SevenNet-l3i5 (machine-learned potential) predicts that ZrWC (P3m1) has a minimum optical phonon frequency ω_min at the Γ point (imaginary modes negative) of 135.8 cm-1.